DFT results

- PO adsorbed on Si-terminated C54-TiSi2(111): rev-vdW-DF2 shortest interfacial O–Si bond, adsorbate O to surface Si 1.76 Å, shortest interfacial O–Ti bond, adsorbate O to surface Ti 2.26 Å, shortest interfacial P–Si bond, adsorbate P to surface Si 2.34 Å, shortest interfacial P–Ti bond, adsorbate P to surface Ti 2.51 Å, oxygen–phosphorus bond length in the adsorbate 1.74 Å
- SiMe3(OMe) adsorbed on bare NiSi(010), in the setting Pnma, whose b is the shortest axis, adsorbed as the whole molecule, 0.89 per square nanometre: rev-vdW-DF2 (remark: may include a relaxation of the slab itself; the thin slab distorts; the surface is metastable, as it has a lower form) closest bonding distance of adsorbate O to surface Si 1.94 Å